{"compound": "a-InZnO (In:Zn = 1:3)", "system": "O atom (bonded to 2 In and 2 Zn; 3.88 Å from the defect) at interstitial H (charge +1; as a hydroxyl; nearest metals Zn at 2.3 Å, Zn at 2.4 Å, Zn at 2.5 Å, Zn at 2.6 Å and Zn at 2.7 Å)", "method": "DFT-r2SCAN", "remark": "not checked against measurements; a learned potential made the glass; without the cell's charged background, about 0.2 eV higher per unit of positive charge; with the core hole its sign may differ", "ΔEB(O 1s, initial state) with respect to the pristine-film O average [eV]": 0.07, "change in the atom's initial-state O 1s binding energy on introducing the defect [eV]": 0.16}
{"compound": "TMS-functionalized α-cristobalite SiO₂(101) with 2.4 O-TMS and 2.4 OH per nm²", "system": "C atom (in C5H8O2; bonded to H and 2 C) of reacted acetylacetone (enol) (turned into C6H11O2 (with CH3 from the slab, on Si)), adsorbed at a surface density of 0.61 × 10¹⁴ per cm²", "method": "HSE06 ΔSCF on r²SCAN+rVV10 geometries", "remark": "its lab check passed, but had no case like this; one of several forms of this termination; other products may be lower", "C 1s binding energy (referenced to the vacuum level of the adsorbate-free surface, calibrated to one measured line) [eV]": 288.43}